Computed values

| Crystal | Symmetry | Method | DOS at the Fermi level [per eV per atom] |
|---|---|---|---|
| Hf₃NbC₄ | Cmmm, no. 65 | DFT-r2SCAN | 0.19 |
| Ti6Al2C | Fm-3m | DFT-r2SCAN | 1.16 |
| BaMg₃Rh | Pm-3m, no. 221 | DFT-r2SCAN | 0.59 |
| SrAlP | Pnma | DFT-r2SCAN | 0.050 |
| Y₂CTe | R3m, no. 160 | DFT-r2SCAN | 0.039 |
| La₁₂Co₆Ag | Im-3, no. 204 | DFT-r2SCAN | 0.90 |
| YRh2Ge2 | I4/mmm | DFT-r2SCAN | 0.48 |
| Zr₂TiNiPd₃As₄ | Pm, no. 6 | DFT-r2SCAN | 0.13 |
| Y₄InAlO | Cmcm, no. 63 | DFT-r2SCAN | 0.24 |
| LaNiRh₂ | R-3m, no. 166 | DFT-r2SCAN | 0.64 |
| Hf₃Ti₂Rh₃ | P6₃/mcm, no. 193 | DFT-r2SCAN | 0.86 |
| Chevrel phase HoMo₆S₈ | - | DFT-r2SCAN | 0.37 |
| Ca₃Ni₄Sn₂ | C2/m, no. 12 | DFT-r2SCAN | 0.57 |
| Ca₃AcTi₄O₁₂ | Pm, no. 6 | r2SCAN+U | 0.15 |
| Mn₃PdAl₄ | Pmmm, no. 47 | DFT-r2SCAN | 0.44 |
| Ba₂Zn₂Bi₃ | Cmcm, no. 63 | r2SCAN+rVV10 | 0.22 |